r2SCAN gives GdPd2Si2 (I4/mmm) (remark: metallic, and in good metals electrons carry most of the heat) an electronic thermal conductivity by Wiedemann Franz at 300 K (PBEsol) of 37 W/(m K), a bulk over shear modulus of 2.32, a longitudinal sound speed of 5.15 km/s, a transverse sound speed of 2.69 km/s, a mean sound speed of 3.01 km/s, a Debye temperature of 348 K and a minimum lattice thermal conductivity of 0.88 W/(m K).

r2SCAN+rVV10 gives NaZr<sub>2</sub>AsTe<sub>2</sub> (R-3m, No. 166) (remark: metallic, and in good metals electrons carry most of the heat) an electronic thermal conductivity by Wiedemann Franz at 300 K (PBEsol + spin-orbit coupling) of 8.9 W/(m K), a bulk over shear modulus of 1.73, a longitudinal sound speed of 4.21 km/s, a transverse sound speed of 2.41 km/s, a mean sound speed of 2.67 km/s, a Debye temperature of 272 K and a minimum lattice thermal conductivity of 0.59 W/(m K).